Computed values

At the DFT-r2SCAN level, Hg2AgPd4 [Immm] shows a transverse speed of sound in a polycrystal of 1.710 km/s and an elastic Debye temperature of 224.7 K.
At the DFT-PBEsol level, a (001)-oriented surface of ZrGd2O5 [Cmcm] (16.3 Å slab) shows a mean distance to the nearest neighbour of 2.115 Å, a distance between the film's outermost nuclei of 14.47 Å and a shortest distance between two atoms of 1.976 Å.
At the r2SCAN+D4 level, a neutral cadmium self-interstitial (Cd(i)) in Cd3Mg3STe5 [P3m1] (48-atom host supercell) shows a theoretical widest gap near the Fermi level of 0.571 eV and a theoretical gap between filled and empty levels of 0.571 eV.
At the r2SCAN+D3(BJ) level, Cl substituting for Te (site 2 of 2) in ScTe [P63/mmc] (1 in 16) shows a substitution energy of 0.5 eV.
According to GW (G₀W₀@r2SCAN), a (11-20)-oriented surface of SnCa2Te3 [P-3m1] (4.5 Å slab) has a theoretical smallest direct gap of 3.937 eV.
At the SOGGA level, a neutral chlorine vacancy defect (Vac(Cl)) in Rb2GeClBr3 [Immm] (35-atom host supercell) (remark: doubtful) shows a net spin moment of the cell of 0.332 μB and a largest spin moment on one atom of 0.044 μB.
According to DFT-HSE06, a (101)-oriented surface of CuSr2 [I4/mcm] (7.7 Å slab) has a density of states within about 0.2 eV of the Fermi level of 0.592 states/eV per atom.
According to SevenNet-0 (machine-learned potential), InAlS2 [C2/m] (remark: without LO-TO splitting) has a top optical phonon of 453 cm⁻¹.
At the rev-vdW-DF2 level, WMg3O6 [P2_1/c] shows a theoretical band gap of 3.2 eV.
At the r2SCAN+SOC level, a nitrogen-for-boron substitution (N(B)) in ditungsten boride [I4/mcm] (substituted fraction x = 1/8) shows a density of states within about 0.4 eV of the Fermi level of 0.484 states/eV per atom.
At the DFT-HSE06 level, Ga4AsP2Bi [P-42m] shows an energy of mixing from Ga4As3Bi and Ga4P3Bi in the P-43m structure of 2.752 meV/atom.
According to DFT-PBEsol, a copper-for-zinc substitution (Cu(Zn)) in ZnBe2Te3 [Cc] (substituted fraction x = 1/6) has a theoretical widest gap near the Fermi level of 1.807 eV and a theoretical gap between filled and empty levels of 0.000 eV.
At the DFT-HSE06 level, a lead-for-gallium substitution (Pb(Ga)) in GaNiRu2Sc4 [R-3m] (substituted fraction x = 1/4) shows a density of states within about 0.4 eV of the Fermi level of 0.379 states/eV per atom.
At the DFT-PBEsol level, a (110)-oriented surface of Heusler SnPd2Dy (9.5 Å slab) shows a density of states within about 0.2 eV of the Fermi level of 2.222 states/eV per atom and a largest spin moment on one atom of 4.685 μB.
According to DFT-PBEsol, a (100)-oriented surface of ZnSc2 [Pnma] (12.3 Å slab) has a surface energy of 1.6 J/m².
According to DFT-r2SCAN, neutral arsenic on the aluminum site (As(Al)) (site 1 of 3) in Al3Ga4P4As3 [Imm2] (28-atom host supercell) has a theoretical gap between filled and empty levels of 0.000 eV.
At the MACE-MPA-0 (machine-learned potential) level, AuBa2O2I [R-3m] shows a volume of 30 Å³ per atom.
At the PET-MAD-S 1.6 (machine-learned potential) level, an aluminum-for-zinc substitution (Al(Zn)) (next to 2 Ni and 7 Zn) in Zn6Ni [Cmcm] (substituted fraction x = 1/24) shows a substitution energy of -0.3 eV.
At the DFT-PBEsol level, NbTaLa2O8 [C2] (remark: doubtful) shows a mean electron mass of 2.32 electron masses.
At the SOGGA level, Cu8In3Sn [P3m1] shows a density of states within about 0.4 eV of the Fermi level of 0.271 states/eV per atom.
According to DFT-HSE06, Pd2Co3NiSn8 [P1] has a theoretical band gap of 0.0 eV.
According to DFT-PBEsol, a (001)-oriented surface of Ca8PN4 [F-43m] (5.2 Å slab) has a mean distance to the nearest neighbour of 2.350 Å, a distance between the film's outermost nuclei of 2.933 Å and a shortest distance between two atoms of 2.305 Å.
At the DFT-r2SCAN level, a (100)-oriented surface of IrZrAs [Imm2] (8.3 Å slab) shows a surface energy of 1.8 J/m².
At the HSEsol level, a (010)-oriented surface of Ga2Si2O7 [P2_1/c] (4.7 Å slab) shows an ionization potential of 8.6 eV.